Within r²SCAN, an atom of aluminum in place of silicon at the coincidence boundary between Si-terminated (111) CoSi₂ and Ta-terminated (0001) TaN of the WC structure type (one impurity atom per 0.86 nm², near-coincidence match of 7:12 surface cells, in-plane rotation 10.9°, misfit accommodated by straining TaN -2.2% and -2.2%) (remark: not checked against measurements; an idealized interface, with no sites tried inside the TaN; the conductor would break within itself first) is found to have a surface segregation energy of a substitutional solute from bulk CoSi₂ onto the CoSi₂ fracture surface (< 0 when bound) of -0.05 eV.

As_Si at the CoSi₂(111)/Ru(0001) coincidence interface (Si-terminated CoSi₂) (one solute per 0.86 nm² of interface, lattice-matched at 7:13 surface cells with a 5.2° twist, mismatch strain of 2% and 2% taken up by Ru) was studied in r²SCAN (remark: not checked against measurements; an idealized interface, with no sites tried inside the Ru; the conductor would break within itself first), where its free-surface segregation energy from a substitutional site in bulk CoSi2 (negative if bound) (solute on the Ru fracture surface) equals -1.49 eV.

Si substituting for Co at the coincidence interface of Si-terminated CoSi2(111) with Ti(0001) (one antisite atom in 0.86 nm², cells matched 7:12 at the surfaces, in-plane twist 10.9°, Ti strains -2.2% and -2.2%) was studied in r²SCAN (remark: not checked against measurements; an idealized interface, with no sites tried inside the Ti; the partner has distorted; the fracture surfaces are metastable; the host has moments that may be an artifact; the interface was relaxed in a higher electronic state; the conductor would break within itself first), where its antisite segregation energy to the free CoSi₂ fracture surface relative to a substitutional site in bulk CoSi₂ (negative if bound) equals -1.45 eV.

Within r²SCAN, substitutional P on the Si site at the Si-terminated CoSi₂(111)/β-Si₃N₄(0001) coincidence interface (one impurity atom per 0.49 nm², near-coincidence match of 4:1 surface cells, in-plane rotation 0°, misfit accommodated by straining Si₃N₄ -1.2% and -1.2%) (remark: not checked against measurements; an idealized interface, with no sites tried inside the Si3N4; the fracture surfaces are metastable) is found to have a surface segregation energy of a substitutional solute from bulk CoSi₂ onto the CoSi₂ fracture surface (< 0 when bound) of -0.89 eV.

Co substituting for Si at the coincidence interface of Si-terminated CoSi2(111) with Si-terminated 3C-SiC(111) (one antisite atom per 1.10 nm², matched at 9:13 surface cells, rotated by 13.9°, SiC strained by 1.5% and 1.5%) was studied in r²SCAN (remark: not checked against measurements; an idealized interface, with no sites tried inside the SiC), where its antisite segregation energy to the free CoSi₂ fracture surface relative to a substitutional site in bulk CoSi₂ (negative if bound) equals -1.00 eV.

Co substituting for Si at the coincidence interface of Si-terminated CoSi2(111) with bcc Ta(110) (one antisite atom in 1.22 nm², cells matched 5:8 at the surfaces, in-plane twist 24.7°, Ta strains 0.5% and -1.5%) was studied in r²SCAN (remark: not checked against measurements; an idealized interface, with no sites tried inside the Ta; the conductor would break within itself first), where its antisite segregation energy to the free CoSi₂ fracture surface relative to a substitutional site in bulk CoSi₂ (negative if bound) equals -0.99 eV.

Within r²SCAN, Si substituting for Co at the coincidence interface of Si-terminated CoSi2(111) with N-terminated wurtzite AlN(000-1) (Γ = 1/1.10 nm⁻² (antisite atoms), 9:13 surface-cell registry, azimuthal rotation 13.9°, AlN strained 0.7% and 0.7%) (remark: not checked against measurements; an idealized interface, with no sites tried inside the AlN; the conductor would break within itself first; includes a transfer of charge that parted faces wouldn't have) is found to have a free-surface segregation energy from a substitutional site in bulk CoSi2 (negative if bound) (antisite atom on the AlN fracture surface) of -3.94 eV.

Within r2SCAN+rVV10, Cl substituting for Si at the coincidence interface of Si-terminated CoSi2(111) with two sheets of graphene (solute coverage of one atom per 1.10 nm², surface unit cells matched 3:7, relative rotation 10.9°, 0.1% and 0.1% strain on graphene) (remark: not checked against measurements; an idealized interface, with no sites tried inside the graphene) is found to have a surface segregation energy of a substitutional solute from bulk CoSi₂ onto the CoSi₂ fracture surface (< 0 when bound) of -3.57 eV.